Simulation summary

- gamma-cupric molybdate [P-1, triclinic]: r2SCAN meta-GGA lattice parameter a 6.286 Å, b-axis lattice constant 8.006 Å, c-axis lattice parameter 9.720 Å
- NaCl-type cadmium(II) selenide, Pb substitutional on Cd (Pb_{Cd}), 1-in-16 replacement: r2SCAN meta-GGA lattice parameter a 5.720 Å, avg. dopant–NN distance (6 neighbors) 2.965 Å, relative change in volume per atom 1.557 %